Computed values

Cu3CoSc4 (P4/mmm, No. 123), biaxial ε_∥ = -3.6%, (001) plane | DFT (PBEsol) | N(E) within ~0.2 eV of E_F 0.734 states/eV per atom | spin polarization near the Fermi level 1.16 % | magnetocrystalline anisotropy energy (positive for an easy axis) 0.000 meV/atom | magnetocrystalline anisotropy energy density (positive for an easy axis) 0.003 MJ/m³ | local orbital moment on the most magnetic species 0.022 μB | half-trace of the in-plane stress tensor (compression negative) -4.847 GPa
Co7Cu (Fm-3m), on the lattice of Pd7Cu | LDA (VWN) | N(E) within ~0.2 eV of E_F 1.697 states/eV per atom | spin polarization near the Fermi level -77.84 % | largest single-site spin moment (m_max) 1.851 μB
Au2Ti (I4/mmm, No. 139) | DFT (LDA) | N(E) within ~0.2 eV of E_F 0.726 states/eV per atom | average band velocity magnitude at E_F 1.604 10⁵ m/s | largest single-site spin moment (m_max) 0.000 μB
HfTaV2C4 (C2/m), +4.5% uniaxial strain along [100] | BEEF-vdW (remark: doubtful: the average over energy may be far from the value at the Fermi level itself, and can even change the other way) | N(E) within ~0.2 eV of E_F 0.412 states/eV per atom